Calculated properties

[HSEsol] Pd2Pt3 [I4/mmm], (110) facet, 5.8 Å thick film (remark: doubtful: it includes the strain energy of another functional's geometry): surface energy per unit area = 2.1 J m-2
[GAM] BeHfSi [P63/mmc], (11-20) surface, 5.5 Å film: surface energy per unit area = 3.0 J m-2